Calculated properties

Ta<sub>3</sub>Cr in Immm, No. 71 by DFT (r2SCAN) -> average Bader volume of Ta 17.3 Å³, average Bader volume of Cr 13.8 Å³
AlNb4Te4Se4 in F-43m by hybrid DFT (HSE06) -> calculated minimum direct band gap 1.09 eV
Y2NiP2 in P63/mmc by DFT (r2SCAN) (remark: metallic, and in good metals electrons carry most of the heat) -> bulk/shear modulus ratio 1.79, speed of sound (longitudinal) 6.18 km/s, transverse elastic wave velocity v<sub>t</sub> 3.50 km/s, mean sound velocity v<sub>m</sub> 3.89 km/s, Debye temperature T<sub>D</sub> 433 K, κ<sub>min</sub> 1.0 W m⁻¹ K⁻¹
Ta2Nb7 in C2/m by DFT (r2SCAN) (remark: metallic, and in good metals electrons carry most of the heat) -> bulk/shear modulus ratio 4.92, speed of sound (longitudinal) 4.71 km/s, transverse elastic wave velocity v<sub>t</sub> 1.88 km/s, mean sound velocity v<sub>m</sub> 2.13 km/s, Debye temperature T<sub>D</sub> 242 K, κ<sub>min</sub> 0.69 W m⁻¹ K⁻¹